DFT results

compound, theory, remark, "surface reaction energy ΔE, each adsorbate in its own cell [eV]"
reaction PtO(MeCp)* → Pt(MeCp)* + O* on Pt(111), optB88-vdW//rev-vdW-DF2, "this method puts whole depositions too far uphill; an adsorbate's ring lies on the surface, and has nearly left its metal", -0.41